Calculated properties

Task: estimate the GGA-PBEsol result for polar orthorhombic (Pca2_1) ZrO2, Y on 12.5% of cation sites, Ge on 6.25% of cation sites, compensating O vacancies on 3.12% of O sites (stress-free, one quasi-random Zr26Y4Ge2O62 cell) (remark: not checked against measurements).
Answer: bulk modulus K (VRH) 182 GPa and G_VRH 77 GPa

Task: estimate the ωB97M-V//ωB97X-D3(BJ) result for the fragmentation pathway [ReO3F]⁺ → ReO2F + [O]⁺ (gas phase) (remark: not checked against measurements).
Answer: fragmentation energy at 0 K 7.19 eV

Task: estimate the rev-vdW-DF2 with spin-orbit coupling result for a 3-layer stack of InSe in AbbA CaaC AbbA stacking (sites lettered from the bottom, anions in capitals, doped by two symmetric gates, carriers at 300 K, atoms held fixed, steps are vacuum above minus below, each extrapolated to the plane midway between the outermost atoms) (remark: the same calculation in r2SCAN+rVV10 missed its lab check).
Answer: potential step at a p-type carrier density of 3×10¹³ cm⁻² 0.0 mV, potential step at a p-type carrier density of 1×10¹³ cm⁻² 0.0 mV, potential step at a p-type carrier density of 0.3×10¹³ cm⁻² 0.0 mV, electrostatic potential difference across the undoped stack 0.0 mV, potential step at an electron density of 0.3×10¹³ cm⁻² 0.0 mV and potential step at an electron density of 1×10¹³ cm⁻² 0.0 mV

Task: estimate the r²SCAN result for O-site vacancy in an amorphous InGaZnO4 model cooled at 270 K/ps (168-atom sample no. 3, Fermi level at the conduction band minimum, against ½O2) (remark: a learned potential made the glass; not checked against measurements; corrected for the glass's own relaxation).
Answer: combined formation (lowest) and long-range migration energy, E_f + Eb, in the +2 charge state 3.44 eV

Task: estimate the RPBE on rescaled r2SCAN geometries result for a freestanding 1.1-nm-thick (111)-oriented thin film of cubic Rh in Fm-3m, No. 225 (5 atomic layers, 300 K, current along [1-21]) (remark: not checked against measurements; functionals differ widely on its moments).
Answer: conductance per unit width in the ballistic limit 25.5 G₀/nm, ballistic conductance normalised to cross-sectional area 1.77 ×10¹⁵ S/m², ballistic conductance per area normalized to the bulk value 0.787 and conductivity relative to bulk at the same constant relaxation time 0.653

Task: estimate the r2SCAN + T-matrix and Boltzmann transport result for nitrogen-site arsenic (AsN) in beta-Si3N4 (6h N site, neutral, As relaxed off the site, 1e20 defects/cm³, averaged over directions) (remark: this method missed its lab check; may not be converged in the phonon mesh; this method makes the pure crystal's conductivity far too high).
Answer: κ_lat at 300 K with the defects modeled as pure mass disorder 99.6 W/m-K and lattice thermal conductivity at 300 K with defect scattering from force-constant changes only 111 W/m-K

Task: estimate the HSE result for Zr on Al's site in α-Al2O3 in R-3c.
Answer: nearest-neighbour Zr–O distance, charge state +1 1.96 Å, Zr dopant offset from the lattice site at q = +1 0.15 Å, nearest-neighbour Zr–O distance, charge state 0 1.98 Å, Zr dopant offset from the lattice site at q = 0 0.16 Å, nearest-neighbour Zr–O distance, charge state -1 2.09 Å and Zr dopant offset from the lattice site at q = -1 0.15 Å

Task: estimate the ωB97X-D3(BJ) result for gaseous BCl2CH2CH3.
Answer: net dipole moment 1.57 D

Q: What does LC-ωPBE-D3(BJ)/SMD//B3LYP-D4 give for the aqueous Si-N bond-breaking etch reaction between two HF molecules and the SiF3-NHSiH3 cluster model of SiN_x (3 further explicit waters, etchant at 1 mol/L, its parts already together, associative path) (remark: this method missed its lab check; the change with temperature is unreliable; rough, as its top isn't a saddle; ωB97M-V's Si-N barriers are far below those from measured etch rates)?
A: The common logarithm of the transition-state theory (TST) rate per bond per second with 1 molar pre-associated etchant at 80 °C is 6.5.

Task: estimate the transition-state theory on optB88-vdW//r2SCAN+rVV10 result for the reaction Ru(EtCp)2 → C14H17Ru* + H* (by C-H scission; Ru(EtCp)2 = bis(ethylcyclopentadienyl)ruthenium) at a full inhibitor layer of N,N-dimethylaniline (bound by PhNMe2 → C8H10N* + ½ H2; 1.9 per nm²) on Ru (0001), bare (1.57 nm² cell, gas at 10 Pa) (remark: not checked against measurements; with estimated vibrations).
Answer: Arrhenius activation energy for reaction from the adsorbed state (250 °C) 1.44 eV, log10 of the rate constant from the adsorbed state in s⁻¹ at 250 °C -1.1, log10(k_rev/s⁻¹) at 250 °C 10.9 and log10 of the reaction probability at 250 °C -11.0

Task: estimate the r2SCAN+rVV10 result for a single Y adatom on monolayer MoS2.
Answer: d_min(adatom–S) at the lowest-energy adsorption site 2.43 Å, adatom height at the lowest-energy site, relative to the outermost atom of the clean surface 1.48 Å, net atomic charge from Bader analysis at the most stable site 1.69 e and absolute Hirshfeld spin moment of the adatom at its most stable site 0.20 Bohr magnetons

Task: estimate the r2SCAN+rVV10 result for the band of the Hf-Cl stretch of Cl bonded to Hf (one mode per cell) at the reacting site after the step N-H* + HfCl4 → N-HfCl3* + HCl on AlN(10-10) surface with each top-layer Al capped by one NH2 and each top-layer N by one H (0.9 nm² cell) (remark: noisy force constants; the product may have lower forms).
Answer: Cartesian harmonic force constant k coupling the two atoms along their bond 12.4 eV/Å²